When BaInO3 [Pm-3m] is calculated with DFT-LDA, the DOS within ~0.4 eV of EF is 0.825 states/eV per atom. When TiTaSi2 [Immm] is calculated with GGA-PBEsol, the lowest zone-center optical phonon frequency (negative if imaginary) is 58.48 1/cm and the mean free path of electrons at 300 K is 4.602 nm. When BaCaSn [P4/nmm] is calculated with r²SCAN, the directionally averaged hole effective mass (harmonic mean) is 0.348 m₀. When D019 WCo3 [P63/mmc] (+3% biaxial strain in the (10-10) plane) is calculated with PBEsol+DMFT, the long-time d-shell moment in the paramagnet (maximum over sites) is 0.294 μB, the largest unscreened (instantaneous) d-shell local moment is 1.488 μB and the quasiparticle mass renormalization is 1.585.